Computed values

## Ba2 Mg1 Si2 (Cmcm)
DFT (r2SCAN) results
heat of formation: -0.47 eV atom⁻¹

## GaAs, doped with 10^18.3 cm⁻³ Zn, grown at 475 °C with anion share 0.7 and 10^−1 bar of hydrogen, annealed at 475 °C
VASP (PBEsol with hybrid band edges) results
log₁₀ of the hole density in cm⁻³: 18.30
acceptor depth: 0.0223 eV
log10 of the compensating charge density in cm⁻³: 13.91
chemical-potential supersaturation: -0.330 eV

## Os1 Si3 Th1 (I4mm)
DFT (r2SCAN) results
volumetric mass density: 9.39 g cm⁻³
energy relative to competing phases: -30 meV per atom
crystal binding energy relative to isolated atoms: 6.30 eV atom⁻¹
DOS(E_F): 0.29 per eV per atom

## H1 I1 Sr1 (P4/nmm)
an estimate of Eu²⁺'s light (r2SCAN+U ΔSCF and a learned potential's force constants) results
estimated Stokes shift of the Eu²⁺ emission: 0.37 eV
estimated Eu(II) PL linewidth at T = 300 K: 287 meV

## Cs1 Li1 O1 (R-3m)
HSE06+D3 results
mean atomic volume: 18.1 A^3/atom

## chalcopyrite ZnSiAs2 (I-42d)
r2SCAN+rVV10 results
volumetric mass density: 4.75 g cm⁻³
energy relative to competing phases: -111 meV per atom
crystal binding energy relative to isolated atoms: 3.42 eV atom⁻¹
measured: density = 4.7 g/cm³ (chalcopyrite)

## PbSb2F12 (P-1)
r2SCAN+rVV10 results
calculated energy gap: 5.61 eV

## H3C–Si–CH2–Si–H dimers at −1% strain
DFT-PBE results
strain and steric energy: 0.54 eV per dimer
IE: 3.72 eV

## Al2 Ca1 Ir2 (P4/nmm)
DFT-PBE results
mean atomic volume: 18.4 A^3/atom

## In1 Pt2 Sn1 (Pmmn)
DFT (r2SCAN) results
volumetric mass density: 12.76 g cm⁻³
energy relative to competing phases: 0 meV per atom
crystal binding energy relative to isolated atoms: 4.88 eV atom⁻¹
DOS(E_F): 0.34 per eV per atom

## Co1 Ge2 Mn2 (P-6m2)
DFT (r2SCAN) results
heat of formation: -0.17 eV atom⁻¹

## 4H-SiC:Ga ([Ga] = 10^17 cm⁻³, growth temperature 1425 °C, anion share 0.3)
HSE06 defect energies in mass action results
remark: an upper limit
log10 of the compensating charge density in cm⁻³: 12